We ran DFT-PBEsol on the (001) face of rock-salt NaF (space group Fm-3m) (11.6 Å thick film) and found that its electron affinity (EA) is 1.03 eV.
When the (10-10) face of SnSi3 (space group P-3m1) (H-capped slab of thickness 14.0 Å) is calculated with revTPSS, the electron affinity (EA) is 4.04 eV.
We ran WC on the (11-20) face of K4NaCl5 (space group R-3m) (4.4 Å thick film) and found that its electron affinity (EA) is 0.60 eV.
When the (10-10) surface of Li4SrP2 (space group R-3m) (6.1 Å film) is calculated with DFT-PBEsol, the electron affinity (EA) is 2.88 eV.
We ran DFT-PBE on the (11-20) face of PbSnSTe (space group R3m) (8.8 Å thick film) and found that its electron affinity (EA) is 3.59 eV.
We ran DFT-PBE on the (11-20) face of InGaAsSb (space group P3m1) (6.6 Å thick film) and found that its electron affinity (EA) is 4.45 eV.
When the (100) face of NaScZn4N4 (space group P2/m) (17.3 Å thick film) is calculated with DFT-PBEsol, the electron affinity (EA) is 2.94 eV.
Experiment gives LiI (Fm-3m) an electron affinity of 1.4 eV. We ran DFT (r2SCAN) on the (110) face of NaCl-type LiI (10.6 Å thick film) and found that its electron affinity (EA) is 1.79 eV.
When a (110) slab of MgTe (approximately 12 Å thick, with S on the outermost Te sites) is calculated with DFT (LDA), the electron affinity (EA) is 4.03 eV.
When the (010) surface of Sb2SeTe2 (space group C2/m) (6.3 Å film) is calculated with DFT-PBE, the electron affinity (EA) is 4.07 eV.
When the (001) surface of ZnSnO3 (space group C2/m) (18.0 Å film) is calculated with DFT-PBE, the electron affinity (EA) is 6.32 eV.
As measured, Cu2O (cuprite, Pn-3m) has an electron affinity of 3.1 eV (300 K, approximate). We ran DFT (r2SCAN) on the (111) face of cuprite Cu2O (9.8 Å thick film) and found that its electron affinity (EA) is 4.07 eV.
When a free-standing 2D crystal of LiOH (space group P4/nmm) (3 layers thick) is calculated with r2SCAN+D4, the electron affinity (EA) is 0.59 eV.
Measurements on the (110) surface of InSb (F-43m) find an electron affinity of 4.59 eV (single crystal, (110) face, photoelectric threshold minus gap). We ran hybrid DFT (HSE06) on the (110) face of zinc-blende InSb (13.7 Å thick film) and found that its electron affinity (EA) is 3.62 eV.
We ran DFT-PBEsol on a free-standing 2D crystal of PbI2 and found that its electron affinity (EA) is 3.87 eV.
When the (110) surface of YScInN3 (space group I4mm) (9.5 Å film) is calculated with hybrid DFT (HSE06), the electron affinity (EA) is 2.67 eV.
When a free-standing 2D crystal of SnSSe (space group P3m1) (3 layers thick) is calculated with PBE0@PBE (remark: doubtful), the electron affinity (EA) is 5.07 eV.
When a free-standing 2D crystal of B2CSe (space group R3m) (1-layer-thick film) is calculated with rev-vdW-DF2 (remark: doubtful), the electron affinity (EA) is 3.40 eV.
We ran r2SCAN+rVV10 on a free-standing 2D crystal of SbGaSe2Te (remark: doubtful) and found that its electron affinity (EA) is 4.28 eV.
Measurements on CuInS2 (chalcopyrite, I-42d) find an electron affinity of 4.04 eV. When the (110) face of chalcopyrite CuInS2 (space group I-42d) (5.9 Å thick film) is calculated with DFT-PBE, the electron affinity (EA) is 4.29 eV.
When a free-standing 2D crystal of Zr2N2ClBr (space group R3m) (2 layers thick) is calculated with PBE+D3(BJ) (remark: doubtful), the electron affinity (EA) is 4.54 eV.
We ran RPBE on a sheet of WMoO6 (space group Pmc21) (3 layers) (remark: doubtful) and found that its electron affinity (EA) is 8.43 eV.
When the (11-20) face of CdZnSeTe (space group R3m) (6.5 Å thick film) is calculated with HSE06@PBE, the electron affinity (EA) is 3.65 eV.
In experiments on BN (cubic, F-43m), the electron affinity is -0.3 eV. We ran DFT (LDA) on a free-standing 2D crystal of BN (space group Fmm2) (1-layer-thick film) and found that its electron affinity (EA) is 1.57 eV.